Simulation summary

Formula	Case	Theory	Remark	Result
AsGaIn≡As• defect near the interface of Al₂O₃ on As-ended In₀.₅Ga₀.₅As(001)	1.4 Å into the In0.5Ga0.5As from interface 2, the lower As-terminated (001) face of In0.5Ga0.5As against Al2O3, total charge 0, reaction: among the atoms of As-H + HF, a step that breaks As-H, As-H and Al-F and forms As-F and H-H	r2SCAN + transition-state theory with a kT/h prefactor	one path at one site in one model; a more direct path may be much lower; more than one step, with one saddle converged; not checked against measurements	log10 of the zero-point-corrected forward rate per second (at 125 °C) -14.1; log10 of the zero-point-corrected forward rate per second (at 400 °C) -2.8
regular Si-Si bond near the SiO₂/relaxed Si₀.₂₅Ge₀.₇₅(001) interface	0.7 Å into the Si0.25Ge0.75 from interface 2, total charge 0, reaction: Si-Si + HF → Si-F + H-Si	HISS + transition-state theory with a kT/h prefactor	one path at one site in one model; not checked against measurements	log10 of the zero-point-corrected forward rate per second (at 125 °C) -10.0; log10 of the zero-point-corrected forward rate per second (at 400 °C) -0.4; log10 of the zero-point-corrected reverse rate per second (at 125 °C) -11.2; log10 of the zero-point-corrected reverse rate per second (at 400 °C) -1.1
regular O atom near the interface of SiO2 on the polar faces of 4H-SiC	0.9 Å into the amorphous SiO2 from interface 1, the Si face, (0001), of 4H-SiC against SiO2, total charge +1, reaction: H in a bond of the channel → H on the interface's O	r2SCAN + transition-state theory with a kT/h prefactor	one path at one site in one model; the reactants have a lower arrangement; not checked against measurements	log10 of the zero-point-corrected forward rate per second (at 125 °C) 8.2; log10 of the zero-point-corrected forward rate per second (at 400 °C) 10.4
normal Si-O bond in the near-interface region of the HfO₂/Si(001) stack	0.4 Å into the Si from interface 1, the upper (001) face of Si against HfO2, total charge 0, reaction: Si-O + H2O → Si-OH + H-O	r2SCAN+rVV10 + transition-state theory with a kT/h prefactor	one path at one site in one model; the bonds that change differ from those named; not checked against measurements	log10 of the zero-point-corrected forward rate per second (at 125 °C) -5.1; log10 of the zero-point-corrected forward rate per second (at 400 °C) 2.5; log10 of the zero-point-corrected reverse rate per second (at 125 °C) 3.8; log10 of the zero-point-corrected reverse rate per second (at 400 °C) 7.7
Si DB with N_2O backbonding near the Si₄O₅N₂/Si(001) interface	4.1 Å into the amorphous Si4O5N2 from interface 1, total charge 0, reaction: Si-H + HCl → Si-Cl + H2	RPBE + transition-state theory with a kT/h prefactor	one path at one site in one model; not checked against measurements	log10 of the zero-point-corrected forward rate per second (at 125 °C) 5.9; log10 of the zero-point-corrected forward rate per second (at 400 °C) 9.0; log10 of the zero-point-corrected reverse rate per second (at 125 °C) 2.0; log10 of the zero-point-corrected reverse rate per second (at 400 °C) 6.7
a Si dangling bond (backed by three O) near the interface of nitrided SiO2 on Si0.75Ge0.25(110) strained to Si	6.1 Å into the amorphous SiO2 from interface 1, total charge 0, reaction: Si• + HF → Si-F + H	RPBE + transition-state theory with a kT/h prefactor	one path at one site in one model; the released atom ends up bonded, not free; the reactants have a lower arrangement; not checked against measurements	log10 of the zero-point-corrected forward rate per second (at 125 °C) 3.3; log10 of the zero-point-corrected forward rate per second (at 400 °C) 7.4
regular Hf-O bond near the interface of HfO2/nitrided SiO2 on Si(001)	1.1 Å into the amorphous SiO2 from interface 2, the first interface of SiO2 with HfO2, total charge 0, reaction: Hf-O + HF → Hf-F + H-O	RPBE + transition-state theory with a kT/h prefactor	one path at one site in one model; may include a change elsewhere in the stack; no saddle lies above both ends; not checked against measurements	log10 of the zero-point-corrected forward rate per second (at 125 °C) -12.6; log10 of the zero-point-corrected forward rate per second (at 400 °C) -1.9
Si₂Ge≡Ge• centre near the SiO₂/relaxed Si₀.₅Ge₀.₅(001) interface	0.5 Å into the Si0.5Ge0.5 from interface 2, total charge +1, reaction: Ge-H + H on an anion → bare Ge + H2	HISS + transition-state theory with a kT/h prefactor	one path at one site in one model; the same calculation in HSE06 missed its lab check	log10 of the zero-point-corrected forward rate per second (at 125 °C) 5.1; log10 of the zero-point-corrected forward rate per second (at 400 °C) 8.5; log10 of the zero-point-corrected reverse rate per second (at 125 °C) 7.9; log10 of the zero-point-corrected reverse rate per second (at 400 °C) 10.2
an O vacancy near the interface of Al2SiO5 on GaN(0001)	2.4 Å into the amorphous Al2SiO5 from interface 1, the Ga face, (0001), of GaN against Al2SiO5, total charge +1, reaction: among the atoms of Si-H-Si, a step that breaks O-Al, O-Si, O-Al and Si-H and forms O-H, Al-O and Si-Si	HSE06 + transition-state theory with a kT/h prefactor	one path at one site in one model; a more direct path may be much lower; not checked against measurements	log10 of the zero-point-corrected forward rate per second (at 125 °C) -21.8; log10 of the zero-point-corrected forward rate per second (at 400 °C) -7.4
a Ge dangling bond (backed by three Ge) near the interface of GeO2 on Ge(001)	1.5 Å into the Ge from interface 2, total charge 0, reaction: Ge• + NH3 → Ge-NH2 + H	HISS + transition-state theory with a kT/h prefactor	one path at one site in one model; the bonds that change differ from those named; the released atom ends up bonded, not free; not checked against measurements	log10 of the zero-point-corrected forward rate per second (at 125 °C) -1.4; log10 of the zero-point-corrected forward rate per second (at 400 °C) 4.7
dangling bond on an O atom bonded to two Al, near the interface between amorphous Al₂O₃ and 1L MoS₂	1.6 Å into the amorphous Al2O3 from interface 1, total charge 0, reaction: O-H + H′2 → O-H′ + HH′	HISS + transition-state theory with a kT/h prefactor	one path at one site in one model; an end point may not be fully relaxed; the path dips below its start; not checked against measurements	log10 of the zero-point-corrected forward rate per second (at 125 °C) -6.6; log10 of the zero-point-corrected forward rate per second (at 400 °C) 1.6
an O dangling bond (backed by one Si) near the interface of SiO2 on Si(001) (model 3)	5.3 Å into the amorphous SiO2 from interface 1, total charge 0, reaction: O-H + H′2 → O-H′ + HH′	r2SCAN + transition-state theory with a kT/h prefactor	one path at one site in one model; the same calculation in HSE06 missed its lab check	log10 of the zero-point-corrected forward rate per second (at 125 °C) -21.1; log10 of the zero-point-corrected forward rate per second (at 400 °C) -7.0
a Si dangling bond (backed by three Si) near the interface of Al2O3 on Si(001)	0.9 Å into the Si from interface 1, the upper (001) face of Si against Al2O3, total charge 0, reaction: Si-H → bare Si + H on a nearby anion	HSE06 + transition-state theory with a kT/h prefactor	one path at one site in one model; this method missed its lab check	log10 of the zero-point-corrected forward rate per second (at 125 °C) 5.3; log10 of the zero-point-corrected forward rate per second (at 400 °C) 8.7
V_O near the a-SiO₂/1L-MoS₂ interface	3.2 Å into the amorphous SiO2 from interface 1, total charge 0, reaction: Si-Si + H2 → Si-H + H-Si	HISS + transition-state theory with a kT/h prefactor	one path at one site in one model; may include a change elsewhere in the stack; not checked against measurements	log10 of the zero-point-corrected forward rate per second (at 125 °C) -18.7; log10 of the zero-point-corrected forward rate per second (at 400 °C) -5.5; log10 of the zero-point-corrected reverse rate per second (at 125 °C) -27.8; log10 of the zero-point-corrected reverse rate per second (at 400 °C) -10.9